DFT results

At the ωB97X-D3(BJ) level, the product complex (PC) for the ligand exchange NiCl2(g) + AlH(CH3)2(g) → NiHCl(g) + Al(CH3)2Cl(g) (triplet electronic state) shows a d(Al–Cl) for the bond formed by the reaction of 2.30 Å and a MBO of the Al–Cl bond that forms in the reaction of 0.60.